First-principles data

Calculations on Ag3Al (Pm-3m, cubic) with DFT-PBEsol yield an average volume per atom of 16.2 Å3/atom.